## Ba1 Be4 Ca1 N4 (P4/nbm, #125)
r²SCAN+rVV10 results
ΔE_f: -1.26 eV per atom

## Ca2Ge (Pnma)
HSE06 hybrid DFT results
calculated minimum direct energy gap: 0.70 eV